Simulation summary

The point defect H_i in HgBe3Te4 (P-4m2) was studied in the study of a defect (r2SCAN+rVV10, against HSE06's band edges), where its defect formation energy at mid-gap under the most favorable growth conditions equals 1.71 eV.

Within HSE06+D3, Rb7AsS2 (Cmcm) is found to have a heat of formation of -0.88 eV/atom.

CaLaTaO4F2 (P-1) was studied in r²SCAN, where its mean atomic volume equals 13.8 Å^3/atom.

Within r²SCAN, CaY2MgAl2Hf2O12 (I-42d) is found to have a heat of formation of -3.60 eV/atom.

LiSr2IrO6 (I4/m) was studied in HSE06, where its calculated E_g^dir equals 0.09 eV.

PtTlPb (F-43m) was studied in r2SCAN+rVV10, where its calculated bandgap energy equals 0.00 eV.

Ti3P4 (R-3m) was studied in r²SCAN, where its magnetic moment per atom equals 0.00 μB/atom.

TaPt2 (Immm) was studied in r²SCAN, where its heat of formation equals -0.80 eV/atom.

Sc6UO12 (R-3) was studied in HSE06, where its calculated bandgap energy equals 3.92 eV.

Within r²SCAN, Cu8Pt3IrTe7I8 (Cm) is found to have a magnetic moment per atom of 0.00 μB/atom.

Within r²SCAN, a (103)-oriented PdSe surface (P4_2/mmc) is found to have a surface energy σ of 0.60 J/m².

Within a search for surface states (r2SCAN+rVV10), MgBe3Se4 (Amm2) (face: (1 0 0)) is found to have a calculated combined extension of occupied and unoccupied surface states into the gap of 0.13 eV, a calculated extent of occupied surface states into the band gap of 0.00 eV and a calculated extent of unoccupied surface states into the band gap of 0.13 eV.

Within r²SCAN, Mg2ZnN2 (Ibam) is found to have a theoretical density of 3.54 g/cm3, an energy relative to competing phases of 104 meV per atom and a cohesive energy (E_coh) of 3.46 eV/atom.

Th2SiO6 (C2/c) was studied in HSE06, where its calculated E_g^dir equals 6.18 eV and its calculated fundamental gap including spin–orbit effects equals 6.08 eV.

CaSnF6 (P-31c) was studied in r2SCAN+rVV10, where its electron density-of-states effective mass equals 0.71 m₀, its hole density-of-states effective mass equals 35.21 m₀, its closest approach in energy of the next band to the lowest conduction band in the vicinity of the CBM equals 0.83 eV, its smallest principal value of the conduction-band effective mass tensor equals 0.70 m₀, its m*_e along the heaviest axis equals 0.74 m₀ and its absolute CBM offset between spin channels equals 0.00 eV.

a (0001)-oriented Ti4Hg2SiC2 surface (P6_3/mmc) was studied in r²SCAN, where its surface energy σ equals 0.94 J/m².